| Compound | Space group | experiment | Functional | Result |
|---|---|---|---|---|
| R-3m HgIn(01-12) on P63mc AlN(11-20) | - | - | r2SCAN+rVV10 | shortest distance across 2.27 Å; interface dipole 0.130 eV |
| monoclinic zirconium oxide Zr9O10 | Cm | - | r2SCAN | energy of formation -3.0 eV per atom |
| delta3-molybdenum mononitride | - | MoN (phase not stated): formation enthalpy -70 kJ/mol | r2SCAN | energy of formation -0.5 eV per atom |
| Mg (10-11) deposited on TiGe2 (111) | - | - | r2SCAN+rVV10 | work of separation 1.66 J/m²; shortest distance across 2.51 Å; contact potential -0.566 eV |